Simulation summary

When cubic MnWNbTa in #216 is calculated with r²SCAN, the imaginary part of the dielectric constant due to interband transitions at 3 eV is 22 and the imaginary part of the dielectric constant due to interband transitions at 5 eV is 15.
We ran r²SCAN with spin–orbit coupling on C2H15MgNO11S in P-1 and found that its VB spin splitting is 0.00 meV, its VB spin-splitting coefficient α is 0.00 eV Å, its spin splitting of the conduction band is 0.00 meV and its k-linear conduction-band spin-splitting coefficient is 0.00 eV Å.
We ran r²SCAN+rVV10 on monoclinic ZnTlLiBr4 in #11 and found that its avg. Bader charge (Li) is 0.90 e, its avg. Bader charge (Tl) is 0.73 e, its avg. Bader charge (Zn) is 1.01 e and its avg. Bader charge (Br) is -0.66 e.
We ran r²SCAN shifted to the HSE06 gap on YAlS3 in Pnma and found that its direct optical absorption onset E_onset at 1 μm⁻¹ is 3.53 eV, its theoretical absorption onset energy minus bandgap is 0.34 eV, its direct optical absorption onset E_onset at 10 μm⁻¹ is 4.07 eV, its absorption coefficient at 589 nm from direct transitions is 0.00 per μm and its ideal solar conversion efficiency of a 0.5 micron thick PV cell without phonon-assisted absorption is 1.1 %.
We ran r²SCAN on rhombohedral CsInC2O6 in #148 and found that its hole effective mass in the ab plane is 4.7 mₑ and its m*h,∥c is 50 mₑ.
We ran r²SCAN on monoclinic Al2MgTeO6 in #15 and found that its effective mass of electrons is 1.40 mₑ.
When monoclinic AuAgSe4 in #13 is calculated with r²SCAN, the volume per atom is 24 Å3/atom.
When tetragonal Ru2WV3 in #123 is calculated with r²SCAN, the volume-normalized absorption cross section of a small nanosphere in water (400–700 nm) is 7.5 μm²/μm³ and the volume-normalized absorption cross section of a small nanosphere in water (700–1350 nm) is 3.4 μm²/μm³.